DFT results

| Formula | Symmetry | System | Method | Calculated smallest direct gap [eV] |
|---|---|---|---|---|
| monoclinic Rb2SrSn2Se4 | C2/m, #12 | - | HSE12s | 1.206 |
| orthorhombic BaCu2HfSe4(1 0 0) surface | I222, #23 | 12.6 Å film | DFT (LDA) | 1.085 |
| NaGaO2 | Pna21 | (010) surface, 7.2 Å film | DFT-PBEsol | 2.457 |
| monoclinic ScAgF4(0 1 0) surface | P21/c, #14 | 7.8 Å film | DFT-HSE06 | 4.434 |